Relaxed structures from a DFT study of interstitial O near the interface of amorphous HfO2 on amorphous InGaZn4O7

They can include metastable forms and reference structures, such as a clean host or a free molecule. Learned potentials proposed many of the starting structures, and made any amorphous part.

A periodic cell (Ga11Hf40In11O158Zn44, charge +1, net moment 1 μB), relaxed in r2SCAN:
264
Lattice="11 0 0 0 11 0 0 0 26.5684" pbc="T T T"
O 4.423 8.585 0.138
O 10.948 7.111 0.549
O 2.944 6.468 0.644
In 1.436 2.536 0.84
O 9.729 9.479 0.888
Zn 0.133 10.803 1.032
O 6.759 9.004 1.065
Zn 7.332 7.138 1.174
O 6.157 5.561 1.337
O 1.889 9.999 1.268
Zn 5.923 1.813 1.42
Zn 2.828 8.363 1.419
O 5.171 0.011 1.481
O 1.263 4.495 1.467
In 8.033 10.581 1.498
O 7.88 1.605 1.949
O 10.865 1.568 2.018
Zn 4.404 6.044 1.982
Zn 3.305 0.096 2.067
Zn 10.166 7.889 2.185
O 2.614 1.877 2.452
Zn 5.421 9.169 2.53
O 5.406 3.198 2.617
Ga 9.309 2.41 2.717
O 8.908 4.17 2.662
Zn 6.917 4.367 2.708
O 8.445 7.222 2.816
O 4.132 7.806 2.867
Zn 1.43 5.194 3.212
O 3.426 5.422 3.601
O 7.29 10.754 3.627
Zn 0.969 1.825 3.72
In 3.683 3.258 3.718
O 0.104 6.542 3.656
O 10.221 9.185 3.938
O 3.954 10.615 3.937
O 6.711 9.422 4.046
In 9.052 5.67 4.159
Zn 5.623 0.472 4.412
O 1.659 3.542 4.406
O 9.889 1.891 4.473
Zn 8.346 8.552 4.52
O 7.07 4.877 4.616
Ga 3.568 7.043 4.632
O 2.167 8.393 4.567
Zn 9.996 10.97 4.703
Ga 0.397 7.978 4.79
O 1.259 0.323 5.079
O 4.889 2.197 5.118
Ga 2.732 10.067 5.151
Zn 6.338 3.4 5.529
O 8.28 7.102 5.746
O 5.028 7.393 5.695
Zn 1.056 4.684 5.92
O 10.068 4.946 5.879
Zn 9.552 3.061 6.108
Zn 6.504 6.16 6.099
O 2.39 6.11 6.232
O 8.872 10.37 6.152
O 5.953 10.937 6.381
Ga 1.164 1.346 6.643
O 0.088 7.935 6.591
O 7.752 2.431 6.724
Zn 5.407 9.031 6.656
Zn 4.639 1.359 6.842
Ga 7.659 0.512 6.93
O 0.454 2.995 6.922
O 5.377 4.572 6.918
O 3.296 9.532 6.859
O 2.822 1.155 7.429
In 9.488 6.549 7.376
Zn 10.2 9.57 7.394
Zn 3.711 5.331 7.486
Zn 1.988 7.686 7.55
O 0.084 0.31 7.715
O 7.678 5.497 8.04
O 6.359 8.366 8.3
In 6.596 3.673 8.453
Ga 2.666 10.478 8.465
O 5.225 2.065 8.55
O 7.681 0.292 8.748
Zn 0.652 3.882 8.72
O 10.735 5.582 8.759
O 3.483 6.92 8.828
O 9.411 8.385 8.771
O 1.458 9.111 8.834
O 2.612 4.171 8.877
Zn 3.298 2.382 9.245
Zn 4.652 8.383 9.379
Ga 0.237 0.936 9.45
Zn 5.748 0.558 9.63
In 6.753 6.476 9.613
O 4.2 10.271 9.585
O 10.679 2.611 9.82
In 7.715 9.361 9.787
O 2.038 0.789 9.852
O 5.35 4.921 10.049
In 10.955 8.956 10.326
Zn 8.27 1.366 10.433
O 7.372 3.131 10.434
In 3.292 5.535 10.443
O 10.094 10.889 10.383
Ga 10.297 5.927 10.487
O 6.053 8.026 10.821
O 8.445 6.137 10.897
O 4.07 2.113 11.06
O 0.553 7.125 11.088
O 6.91 10.995 11.1
Zn 5.573 3.37 11.371
O 8.936 8.881 11.503
In 3.327 10.996 11.529
Zn 8.422 4.285 11.647
O 10.424 4.561 11.741
Zn 10.773 2.638 11.78
O 1.582 9.807 11.929
O 2.292 4.611 12.075
O 3.717 6.903 12.093
Zn 2.077 7.971 12.179
Zn 9.405 10.639 12.246
O 9.088 1.611 12.297
Zn 2.74 2.684 12.405
Ga 5.18 7.962 12.531
Zn 8.308 7.401 12.551
O 4.708 9.744 12.581
Zn 6.373 10.79 12.942
O 1.019 1.837 12.986
Zn 0.584 5.457 13.073
O 5.146 4.022 13.173
O 6.539 7.041 13.404
O 3.713 0.944 13.467
O 8.186 4.119 13.574
Zn 3.496 5.143 13.601
Zn 1.045 10.883 13.691
O 6.542 1.623 13.783
O 1.393 7.132 13.78
Ga 8.27 2.285 13.86
O 9.549 6.682 13.886
O 10.209 9.99 13.879
Zn 6.483 5.099 13.975
Zn 10.75 8.14 14.316
O 7.154 9.595 14.283
O 2.958 3.224 14.402
O 10.944 4.289 14.646
Zn 4.075 10.27 14.601
Hf 4.808 2.243 14.675
O 4.51 8.23 14.744
O 2.175 9.745 14.89
Hf 1.143 2.709 14.992
O 9.314 1.542 15.182
Hf 9.284 5.27 15.335
O 3.118 5.772 15.426
Hf 2.577 7.729 15.418
Hf 8.736 10.34 15.362
Hf 6.498 7.855 15.512
O 0.972 0.88 15.626
O 7.262 5.907 15.607
O 4.761 0.698 16.023
O 5.122 3.776 16.038
O 8.461 8.358 16.108
O 8.205 3.777 16.245
O 0.637 7.966 16.154
O 7.528 0.476 16.535
O 10.229 10.021 16.629
O 1.853 3.321 16.824
Hf 1.298 10.28 16.862
O 5.373 6.556 17.019
O 5.874 9.099 17.012
Hf 3.407 4.642 17.095
O 9.813 6.031 17.128
Hf 8.739 2.07 17.212
O 2.888 8.768 17.202
Hf 6.604 4.722 17.37
Hf 10.074 8.042 17.441
Hf 5.841 0.065 17.653
O 1.948 0.68 18.101
O 10.261 3.517 18.069
Hf 4.465 7.923 18.182
O 10.152 1.037 18.308
O 7.244 2.855 18.325
O 2.969 6.21 18.318
Hf 0.919 2.293 18.512
O 4.891 4.26 18.502
O 0.308 9.386 18.644
O 7.691 5.823 18.766
O 8.747 8.643 18.923
O 7.497 0.268 18.998
O 4.726 9.871 18.968
O 5.089 1.481 19.21
Hf 9.579 5.098 19.183
O 2.314 3.771 19.255
O 0.288 6.826 19.345
Hf 9.36 10.588 19.559
O 5.627 7.399 19.823
Hf 4.184 3.211 20.075
Hf 1.856 5.657 20.074
Hf 7.207 1.968 20.28
Hf 7.659 7.631 20.27
O 8.644 3.617 20.379
Hf 1.061 8.743 20.354
O 0.632 1.972 20.524
O 2.754 7.558 20.619
O 2.394 10.279 20.585
Hf 4.353 10.952 20.558
O 10.948 4.65 20.74
O 8.972 1.102 20.851
O 8.97 6.364 20.981
O 5.901 3.386 21.109
O 10.879 10.322 21.055
O 3.333 1.646 21.199
O 3.602 5.013 21.186
O 8.351 9.488 21.288
O 6.172 0.494 21.417
Hf 10.014 2.718 21.554
Hf 4.689 7.349 21.651
Hf 1.581 0.688 21.839
O 4.717 9.413 21.885
O 6.715 7.945 22.146
O 10.967 7.967 22.062
O 1.409 5.924 22.314
Hf 10.248 5.874 22.47
O 5.768 5.859 22.642
O 7.873 2.526 22.703
Hf 6.622 9.992 22.66
Hf 9.907 9.823 22.841
Hf 6.524 4.039 22.948
O 10.845 1.147 22.958
O 1.776 3.253 22.979
O 1.608 9.722 23.049
Hf 2.983 4.697 23.132
O 10.329 3.917 23.194
O 3.576 7.244 23.358
O 8.283 5.414 23.534
Hf 1.553 7.702 23.458
O 8.297 10.848 23.535
O 4.634 3.47 23.625
O 2.364 0.977 23.802
O 8.859 8.205 23.761
Hf 7.111 7.067 24.096
O 5.72 0.621 24.209
Hf 0.572 2.463 24.471
O 10.979 6.705 24.487
O 6.07 8.878 24.49
Hf 7.741 1.445 24.608
Hf 4.047 1.855 24.794
O 10.758 9.67 24.767
Zn 9.132 4.082 24.856
O 2.473 5.65 24.863
O 7.147 3.519 25.007
O 9.519 2.133 25.104
Hf 1.828 10.414 25.057
O 5.604 6.091 25.249
O 2.161 8.39 25.283
Hf 3.912 7.137 25.473
O 2.444 2.885 25.613
Hf 9.847 8.083 25.648
O 0.004 4.081 25.727
O 3.684 0.023 25.753
O 8.136 7.074 25.947
O 0.78 0.906 26.025
Hf 5.554 10.155 26.053
O 7.32 0.255 26.205
Zn 5.93 4.44 26.288
O 5.188 2.626 26.35
Hf 1.089 5.645 26.389

A periodic cell (Ga11Hf40In11O158Zn44, charge +1, net moment 1 μB), relaxed in r2SCAN:
264
Lattice="11 0 0 0 11 0 0 0 26.5684" pbc="T T T"
O 4.469 8.664 0.272
O 0.068 7.166 0.58
O 3.08 6.485 0.696
O 6.949 9.031 0.711
In 1.454 2.52 0.861
O 9.756 9.511 0.859
Zn 0.172 10.81 1.024
Zn 7.362 7.108 1.057
Zn 2.674 8.364 1.155
O 6.231 5.527 1.253
O 5.17 0.046 1.498
Zn 5.84 1.895 1.452
O 1.393 4.497 1.474
O 1.838 9.971 1.534
In 8.062 10.613 1.511
Zn 4.38 5.535 1.923
O 10.8 1.587 2.003
Zn 3.325 0.028 2.179
Zn 10.173 7.927 2.18
Zn 5.672 9.248 2.2
O 7.717 1.524 2.289
O 2.575 1.814 2.507
O 5.158 3.469 2.465
O 8.869 4.143 2.672
Zn 6.886 4.373 2.691
O 8.417 7.253 2.745
Ga 9.255 2.381 2.78
O 5.222 7.477 2.92
Zn 1.397 5.164 3.236
O 3.959 7.881 3.168
O 7.085 9.98 3.48
Zn 0.92 1.785 3.715
O 3.38 5.404 3.67
O 0.059 6.489 3.688
In 3.639 3.164 3.812
O 10.216 9.159 3.914
O 3.954 10.511 4.012
In 8.989 5.706 4.127
Zn 5.766 0.135 4.359
O 1.62 3.496 4.447
Zn 8.155 8.649 4.378
O 9.898 1.853 4.505
O 7.036 4.839 4.613
O 2.109 8.289 4.713
Zn 10.082 10.917 4.736
Ga 0.313 7.944 4.812
Ga 3.395 6.837 4.927
O 5.017 2.015 4.968
O 1.23 0.269 5.094
Ga 2.697 9.988 5.188
Zn 6.336 3.32 5.49
O 8.206 7.184 5.643
O 4.924 7.288 5.841
Zn 0.94 4.629 5.933
O 9.966 4.933 5.876
Zn 9.501 3.032 6.114
Zn 6.464 6.109 6.086
O 8.859 10.371 6.123
O 2.305 6.003 6.342
O 5.977 10.802 6.35
Ga 1.141 1.324 6.647
O 0.016 7.89 6.62
Zn 4.642 1.259 6.734
O 7.718 2.388 6.732
Zn 5.301 8.947 6.781
Ga 7.642 0.469 6.944
O 0.391 2.959 6.943
O 5.288 4.441 6.866
O 3.287 9.519 6.904
In 9.386 6.558 7.338
O 2.821 1.144 7.388
Zn 10.14 9.55 7.407
Zn 3.694 5.244 7.577
O 0.07 0.273 7.717
Zn 1.863 7.596 7.663
O 7.562 5.511 7.955
In 6.54 3.626 8.419
O 6.305 8.324 8.366
O 5.202 1.98 8.474
Ga 2.635 10.451 8.474
Zn 0.599 3.87 8.734
O 10.668 5.574 8.721
O 7.66 0.25 8.754
O 9.349 8.366 8.777
O 2.563 4.128 8.911
O 3.423 6.882 8.866
O 1.414 9.088 8.857
Zn 3.294 2.338 9.196
Ga 0.208 0.915 9.449
Zn 4.593 8.337 9.477
Zn 5.714 0.534 9.634
In 6.705 6.448 9.616
O 4.165 10.235 9.604
O 2.015 0.768 9.826
O 10.636 2.585 9.821
In 7.666 9.332 9.826
O 5.301 4.882 10.002
In 10.911 8.938 10.348
Zn 8.248 1.349 10.428
O 7.343 3.117 10.399
O 10.067 10.874 10.39
In 3.251 5.498 10.481
Ga 10.262 5.913 10.462
O 8.409 6.113 10.872
O 6.023 7.984 10.872
O 4.062 2.09 11.024
O 0.53 7.098 11.075
O 6.881 10.986 11.104
Zn 5.556 3.35 11.361
O 8.917 8.863 11.52
In 3.309 10.98 11.532
Zn 8.398 4.259 11.638
O 10.399 4.549 11.718
Zn 10.755 2.627 11.782
O 1.562 9.793 11.925
O 2.26 4.584 12.095
O 3.695 6.887 12.103
Zn 2.054 7.959 12.183
O 9.065 1.604 12.294
Zn 9.385 10.633 12.258
Zn 2.741 2.66 12.401
Zn 8.288 7.372 12.558
Ga 5.149 7.946 12.602
O 4.694 9.739 12.59
O 1.011 1.823 12.973
Zn 6.361 10.784 12.954
Zn 0.537 5.46 13.07
O 5.132 4.017 13.154
O 3.709 0.951 13.448
O 6.538 7.017 13.427
O 8.172 4.11 13.564
Zn 3.473 5.126 13.612
Zn 1.038 10.869 13.696
O 6.538 1.62 13.784
O 1.385 7.122 13.788
Ga 8.268 2.28 13.873
O 9.559 6.661 13.874
O 10.206 9.977 13.876
Zn 6.471 5.076 13.993
Zn 10.743 8.129 14.33
O 7.16 9.588 14.28
O 2.95 3.212 14.401
O 10.93 4.274 14.636
Zn 4.074 10.271 14.601
Hf 4.804 2.24 14.674
O 4.518 8.207 14.717
O 2.186 9.73 14.881
Hf 1.133 2.698 14.984
O 9.33 1.535 15.179
Hf 9.288 5.267 15.351
O 3.118 5.765 15.43
Hf 2.58 7.721 15.428
Hf 8.741 10.332 15.364
Hf 6.507 7.843 15.53
O 0.987 0.862 15.604
O 7.274 5.896 15.617
O 4.76 0.691 16.014
O 5.124 3.776 16.023
O 8.477 8.348 16.104
O 8.217 3.762 16.235
O 0.647 7.966 16.162
O 7.53 0.483 16.518
O 10.241 10.019 16.627
O 1.844 3.317 16.81
Hf 1.314 10.287 16.868
O 5.391 6.576 17.02
O 5.878 9.11 17.001
Hf 3.407 4.628 17.097
O 9.837 6.039 17.133
Hf 8.747 2.063 17.222
O 2.906 8.779 17.196
Hf 6.619 4.722 17.378
Hf 10.091 8.053 17.454
Hf 5.856 0.074 17.649
O 1.964 0.7 18.084
O 10.272 3.523 18.068
Hf 4.474 7.927 18.199
O 10.184 1.045 18.293
O 7.266 2.873 18.333
O 2.985 6.218 18.292
Hf 0.932 2.312 18.512
O 4.903 4.265 18.489
O 7.705 5.811 18.747
O 0.318 9.411 18.659
O 8.749 8.675 18.909
O 7.535 0.301 18.979
O 4.751 9.882 18.964
O 5.109 1.493 19.2
O 2.341 3.796 19.227
Hf 9.585 5.108 19.182
O 0.339 6.872 19.357
Hf 9.398 10.604 19.554
O 5.67 7.429 19.829
Hf 4.21 3.23 20.081
Hf 1.898 5.682 20.065
Hf 7.238 1.984 20.295
Hf 7.687 7.692 20.294
O 8.673 3.644 20.381
Hf 1.091 8.752 20.366
O 0.657 2.005 20.527
O 2.415 10.304 20.543
Hf 4.37 10.975 20.543
O 2.821 7.589 20.555
O 10.981 4.681 20.743
O 9.015 1.117 20.838
O 9.032 6.42 20.92
O 5.928 3.409 21.096
O 10.914 10.339 21.066
O 3.349 1.668 21.188
O 3.626 5.033 21.169
O 8.389 9.514 21.288
O 6.196 0.51 21.409
Hf 10.031 2.737 21.57
Hf 4.714 7.4 21.654
Hf 1.603 0.698 21.818
O 4.729 9.456 21.885
O 10.983 8.005 22.105
O 6.737 7.996 22.167
O 1.462 5.999 22.316
Hf 10.292 5.892 22.426
O 5.756 5.888 22.64
O 7.904 2.533 22.65
Hf 6.593 10.058 22.713
Hf 9.889 9.873 22.838
O 10.879 1.17 22.948
Hf 6.598 4.083 22.929
O 1.832 3.37 23.032
O 1.743 9.732 23.016
Hf 3.072 4.781 23.146
O 10.354 3.947 23.204
O 8.319 5.506 23.386
O 3.597 7.304 23.362
Hf 1.564 7.74 23.512
O 4.692 3.504 23.63
O 8.299 10.891 23.561
O 2.363 1.052 23.776
O 8.832 8.307 23.831
Hf 7.159 7.067 24.075
O 5.752 0.571 24.202
Hf 0.603 2.51 24.467
O 0.015 6.721 24.524
O 5.948 8.832 24.513
Hf 7.818 1.55 24.621
O 10.855 9.628 24.709
Hf 4.069 1.929 24.833
O 7.247 3.61 24.928
Zn 9.198 4.186 24.897
O 2.571 5.737 24.903
Hf 1.873 10.472 24.982
O 9.593 2.126 25.1
O 5.656 6.122 25.243
O 2.241 8.455 25.35
Hf 4.046 7.245 25.471
O 2.442 2.917 25.636
O 3.694 0.046 25.738
Hf 9.881 8.093 25.661
O 0.041 4.131 25.758
O 8.267 6.911 25.891
O 0.839 0.895 26.046
Hf 5.611 10.243 25.995
Zn 5.993 4.401 26.211
O 7.301 0.465 26.284
O 5.169 2.614 26.338
Hf 1.166 5.658 26.394

A periodic cell (Ga11Hf40In11O158Zn44, charge +1, net moment 1 μB), relaxed in r2SCAN:
264
Lattice="11 0 0 0 11 0 0 0 26.5684" pbc="T T T"
O 4.407 8.696 0.202
O 0.05 7.201 0.578
O 2.999 6.562 0.656
O 6.884 9.049 0.748
In 1.462 2.562 0.844
Zn 2.518 8.452 0.943
O 9.744 9.53 0.851
Zn 0.129 10.872 1.002
Zn 7.33 7.146 1.096
O 6.136 5.6 1.324
O 5.148 0.094 1.434
Zn 5.888 1.903 1.432
O 1.39 4.536 1.46
O 1.788 10.033 1.538
In 8.054 10.615 1.502
O 10.819 1.639 1.986
Zn 4.305 5.838 1.96
Zn 3.313 0.067 2.121
O 7.762 1.53 2.249
Zn 10.169 7.948 2.196
Zn 5.643 9.381 2.251
O 2.591 1.852 2.477
O 5.268 3.374 2.539
O 8.846 4.163 2.7
Zn 6.863 4.422 2.724
Ga 9.268 2.406 2.777
O 8.412 7.284 2.773
O 4.754 7.758 2.757
Zn 1.424 5.176 3.235
O 7.117 10.018 3.491
Zn 0.951 1.798 3.7
O 3.399 5.464 3.693
O 0.07 6.475 3.691
In 3.684 3.178 3.787
O 10.301 9.144 3.915
O 4.003 10.465 3.906
In 8.985 5.73 4.149
O 4.917 7.756 4.072
Zn 5.779 0.146 4.389
O 1.668 3.506 4.431
Zn 8.191 8.702 4.439
O 9.938 1.843 4.49
O 2.249 8.215 4.634
O 7.024 4.865 4.66
Zn 10.142 10.907 4.722
Ga 0.422 7.922 4.788
O 5.013 1.976 4.993
O 1.295 0.254 5.066
Ga 3.451 6.751 5.103
Ga 2.769 9.958 5.119
Zn 6.342 3.294 5.484
O 8.203 7.197 5.675
Zn 0.941 4.594 5.928
O 9.964 4.916 5.882
Zn 9.517 3.005 6.113
O 8.893 10.324 6.087
Zn 6.513 6.057 6.199
O 2.268 5.946 6.418
O 4.815 7.028 6.371
O 6.008 10.741 6.363
Ga 1.181 1.305 6.626
O 0.061 7.868 6.587
O 7.744 2.34 6.717
Zn 4.669 1.22 6.76
O 3.367 9.583 6.843
Ga 7.676 0.42 6.931
O 0.411 2.934 6.931
O 5.311 4.316 6.912
Zn 5.303 8.894 6.87
In 9.415 6.551 7.337
O 2.838 1.151 7.408
Zn 10.201 9.525 7.39
Zn 3.811 5.325 7.62
O 0.08 0.27 7.687
Zn 1.755 7.435 7.794
O 7.597 5.48 7.978
In 6.572 3.564 8.435
O 6.354 8.307 8.431
Ga 2.663 10.42 8.441
O 5.236 1.913 8.505
O 7.707 0.215 8.746
Zn 0.659 3.865 8.719
O 10.765 5.61 8.706
O 9.408 8.35 8.769
O 1.416 9.074 8.81
O 2.606 4.113 8.928
O 3.385 6.877 8.97
Zn 3.322 2.318 9.187
Ga 0.229 0.908 9.423
Zn 4.608 8.296 9.539
Zn 5.746 0.458 9.63
In 6.724 6.416 9.641
O 4.176 10.193 9.595
O 2.029 0.723 9.816
O 10.678 2.584 9.801
In 7.723 9.303 9.825
O 5.321 4.856 10.014
Zn 8.269 1.322 10.422
O 7.368 3.092 10.41
In 10.959 8.947 10.361
O 10.091 10.874 10.384
In 3.265 5.446 10.52
Ga 10.301 5.908 10.452
O 8.447 6.103 10.865
O 6.034 7.938 10.914
O 4.059 2.078 11.031
O 0.561 7.093 11.07
O 6.915 10.949 11.104
Zn 5.57 3.316 11.368
O 8.956 8.846 11.521
In 3.312 10.968 11.519
Zn 8.425 4.25 11.636
O 10.42 4.54 11.705
Zn 10.776 2.614 11.762
O 1.573 9.763 11.918
O 2.25 4.56 12.123
O 3.709 6.841 12.159
Zn 2.075 7.929 12.191
O 9.081 1.598 12.289
Zn 9.397 10.627 12.254
Zn 2.748 2.64 12.41
Zn 8.296 7.363 12.556
Ga 5.152 7.929 12.631
O 4.695 9.725 12.579
Zn 6.362 10.769 12.95
O 1.013 1.805 12.972
Zn 0.539 5.447 13.08
O 5.14 4.002 13.158
O 3.716 0.939 13.448
O 6.556 7.01 13.447
O 8.178 4.103 13.559
Zn 3.485 5.122 13.619
Zn 1.039 10.86 13.693
O 6.542 1.609 13.773
O 1.377 7.116 13.795
Ga 8.273 2.271 13.864
O 9.56 6.651 13.878
O 10.207 9.973 13.879
Zn 6.479 5.069 13.99
Zn 10.739 8.124 14.335
O 7.162 9.584 14.284
O 2.956 3.199 14.411
O 10.926 4.263 14.638
Zn 4.072 10.266 14.597
Hf 4.809 2.236 14.672
O 4.521 8.208 14.718
O 2.183 9.726 14.876
Hf 1.133 2.689 14.978
O 9.324 1.528 15.18
Hf 9.287 5.259 15.354
O 3.114 5.763 15.432
Hf 2.575 7.719 15.428
Hf 8.741 10.331 15.367
Hf 6.513 7.84 15.539
O 0.983 0.859 15.606
O 7.273 5.891 15.625
O 4.757 0.69 16.015
O 5.119 3.773 16.027
O 8.476 8.346 16.112
O 8.207 3.757 16.23
O 0.646 7.96 16.169
O 7.525 0.478 16.522
O 10.242 10.014 16.629
O 1.828 3.32 16.808
Hf 1.312 10.288 16.869
O 5.384 6.582 17.018
O 5.877 9.112 17.01
Hf 3.394 4.627 17.095
O 9.83 6.037 17.134
Hf 8.731 2.064 17.223
O 2.904 8.787 17.191
Hf 6.607 4.724 17.375
Hf 10.094 8.05 17.464
Hf 5.846 0.078 17.65
O 1.953 0.706 18.087
O 10.253 3.526 18.071
Hf 4.466 7.935 18.195
O 10.171 1.046 18.29
O 7.253 2.883 18.334
O 2.968 6.225 18.284
Hf 0.917 2.319 18.504
O 4.888 4.278 18.489
O 7.691 5.826 18.744
O 0.321 9.415 18.658
O 8.745 8.688 18.913
O 7.518 0.317 18.983
O 4.736 9.892 18.965
O 5.096 1.508 19.201
O 2.322 3.808 19.221
Hf 9.569 5.117 19.177
O 0.309 6.878 19.343
Hf 9.376 10.62 19.555
O 5.648 7.432 19.829
Hf 1.877 5.699 20.05
Hf 4.192 3.246 20.078
Hf 7.215 2.003 20.3
Hf 7.667 7.699 20.285
O 8.652 3.658 20.382
Hf 1.075 8.773 20.372
O 0.631 2.021 20.518
O 2.797 7.6 20.547
O 2.397 10.321 20.546
Hf 4.354 10.991 20.54
O 10.959 4.695 20.743
O 8.992 1.134 20.843
O 9.006 6.428 20.92
O 5.906 3.435 21.097
O 10.888 10.357 21.058
O 3.328 1.686 21.176
O 3.595 5.047 21.171
O 8.357 9.532 21.289
O 6.174 0.528 21.413
Hf 10.01 2.755 21.565
Hf 4.691 7.409 21.654
Hf 1.582 0.726 21.808
O 4.718 9.466 21.873
O 10.949 8.021 22.102
O 6.721 7.993 22.158
O 1.431 6.019 22.313
Hf 10.26 5.906 22.423
O 7.867 2.557 22.656
O 5.709 5.908 22.67
Hf 6.585 10.057 22.697
Hf 9.866 9.902 22.835
O 10.852 1.18 22.947
Hf 6.558 4.102 22.943
O 1.771 3.371 22.988
O 1.696 9.75 23.002
Hf 3.016 4.771 23.134
O 10.314 3.965 23.204
O 8.286 5.524 23.394
O 3.562 7.369 23.356
Hf 1.524 7.756 23.507
O 4.647 3.514 23.617
O 8.271 10.915 23.552
O 2.352 1.077 23.753
O 8.802 8.33 23.835
Hf 7.138 7.087 24.089
O 5.718 0.6 24.208
Hf 0.56 2.535 24.461
O 10.978 6.742 24.525
O 5.937 8.85 24.495
Hf 7.78 1.567 24.618
O 10.815 9.663 24.707
Hf 4.054 1.947 24.838
O 7.199 3.633 24.949
Zn 9.152 4.199 24.899
O 2.53 5.769 24.874
Hf 1.833 10.514 24.951
O 9.556 2.147 25.094
O 5.635 6.142 25.273
O 2.176 8.489 25.349
Hf 4.024 7.263 25.431
O 2.41 2.961 25.597
O 3.648 0.069 25.729
Hf 9.85 8.124 25.663
O 0.001 4.152 25.756
O 8.231 6.954 25.917
O 0.812 0.938 26.02
Hf 5.575 10.259 25.985
O 7.287 0.461 26.27
Zn 5.941 4.437 26.265
O 5.127 2.651 26.351
Hf 1.128 5.684 26.377
